First-principles data

We ran PBE on a neutral Cu interstitial in BaClBr in P4/nmm (24-atom cell) and found that its maximum host-atom displacement is 0.134 angstrom.

When a neutral Li interstitial (Li_i) in CdS in I-4m2 (biaxial ε∥ = -0.5% on (001), 32 atoms/cell) is calculated with PBE, the maximum host-atom displacement is 0.127 angstrom.

We ran PBEsol on a neutral Ti interstitial in Ti3Ag in P63/mmc (24-atom cell) and found that its maximum host-atom displacement is 1.865 angstrom.

When a neutral C interstitial (C_i) in WP in P-6m2 (supercell of 36 atoms) is calculated with PBE, the maximum host-atom displacement is 0.166 angstrom.